Computed values

BMnTa (Pmma) / r2SCAN / Ta 5d projected DOS at the Fermi level (states/eV per Ta atom): 0.14 / Mn 3d projected DOS at the Fermi level (states/eV per Mn atom): 0.68 / B 2p projected DOS at the Fermi level (states/eV per B atom): 0.055
Ga₆Pd₄Y (P-6m2) / r2SCAN / Y 4d projected DOS at the Fermi level (states/eV per Y atom): 0.62 / Pd 4d projected DOS at the Fermi level (states/eV per Pd atom): 0.19 / Ga 4s projected DOS at the Fermi level (states/eV per Ga atom): 0.072 / Ga 4p projected DOS at the Fermi level (states/eV per Ga atom): 0.29
CaCoGe₂Ir (I-4m2) / r2SCAN / Ca 3d projected DOS at the Fermi level (states/eV per Ca atom): 0.18 / Co 3d projected DOS at the Fermi level (states/eV per Co atom): 0.52 / Ir 5d projected DOS at the Fermi level (states/eV per Ir atom): 0.26 / Ge 4s projected DOS at the Fermi level (states/eV per Ge atom): 0.031 / Ge 4p projected DOS at the Fermi level (states/eV per Ge atom): 0.17
C₃Cl₂La₃ (P2₁/c) / r2SCAN / La 5d projected DOS at the Fermi level (states/eV per La atom): 0.46 / La 4f projected DOS at the Fermi level (states/eV per La atom): 0.12 / C 2p projected DOS at the Fermi level (states/eV per C atom): 0.23 / Cl 3p projected DOS at the Fermi level (states/eV per Cl atom): 0.017
Ag₂Cs₃F₉In (P-3m1) / r2SCAN / Ag 4d projected DOS at the Fermi level (states/eV per Ag atom): 0.83 / In 5s projected DOS at the Fermi level (states/eV per In atom): 0.010 / In 5p projected DOS at the Fermi level (states/eV per In atom): 0.011 / F 2p projected DOS at the Fermi level (states/eV per F atom): 0.11
Cl₁₄FrHf (P1) / r2SCAN+rVV10 / Hf 5d projected DOS at the Fermi level (states/eV per Hf atom): 0.016 / Cl 3p projected DOS at the Fermi level (states/eV per Cl atom): 0.55
Mg2Au5Ge (Cmmm) / r2SCAN / Au 5d projected DOS at the Fermi level (states/eV per Au atom): 0.073 / Ge 4s projected DOS at the Fermi level (states/eV per Ge atom): 0.068 / Ge 4p projected DOS at the Fermi level (states/eV per Ge atom): 0.43
Ni6PdCu5 (Immm) / r2SCAN / Ni 3d projected DOS at the Fermi level (states/eV per Ni atom): 1.40 / Pd 4d projected DOS at the Fermi level (states/eV per Pd atom): 0.59 / Cu 3d projected DOS at the Fermi level (states/eV per Cu atom): 0.25